Computed values

Task: estimate the MACE-MPA-0 (machine-learned potential) result for the (0001) surface of SnO2 (space group P3221) (10.6 Å film).
Answer: surface energy 0.35 J/m²

Task: estimate the DFT (PBEsol) result for the (10-10) facet of wurtzite MgS (10.5-Å-thick slab).
Answer: surface energy 0.59 J/m²